DFT results

Na2PtI2Br4 (space group P-1, triclinic) by PET-MAD-S 1.6+D3(BJ) (machine-learned potential) → bulk modulus 18 GPa
In6P3SbAs2 (space group C2/m, monoclinic) by HISS+SOC → density of states within about 0.4 eV of the Fermi level 0.354 states/eV per atom